First-principles data

| Crystal | Space group | Case | Functional | Remark | Result |
|---|---|---|---|---|---|
| cinnabar-type mercury telluride | - | cobalt substitutional on mercury (Co_{Hg}), 1 out of 12 | HSE06 hybrid DFT | - | c-axis lattice parameter 10.37 Å; average bond length at the dopant site (2 nearest neighbors) 2.652 Å; relative change in volume per atom -2.709 % |
| delafossite YCuO2 | R-3m | Ti substituting for Y, 1 in 7 | r2SCAN meta-GGA | doubtful | c-axis lattice parameter 17.01 Å |
| Ti4MoIr3 | Fmmm | - | r2SCAN meta-GGA | - | c-axis lattice parameter 12.33 Å; density ρ 11.97 g/cm^3; nearest-neighbor distance averaged over all atoms 2.682 Å; average nearest-neighbor distance around Ti (CN = 14) 2.868 Å |
| KNa2Au3As2 | R-3m | Pb substituting for Na, 1 in 8 | r2SCAN meta-GGA | doubtful | c-axis lattice parameter 19.61 Å |
| CuAlI4 | I-4 | Si substituting for Al, 1 in 5 | HSE06 hybrid DFT | - | c-axis lattice parameter 11.36 Å; average bond length at the dopant site (4 nearest neighbors) 2.623 Å |
| Mn2NiPd | P4/mmm | - | DFT (PBEsol) | doubtful | c-axis lattice parameter 3.285 Å |
| PtTi3O | I4/mcm, #140 | zirconium substitutional on titanium (Zr_{Ti}) (15-fold site), doped with 16.7% zirconium | r2SCAN meta-GGA | doubtful | c-axis lattice parameter 8.312 Å |
| La2PdCu3As4 | C222 | - | r2SCAN meta-GGA | - | c-axis lattice parameter 9.828 Å |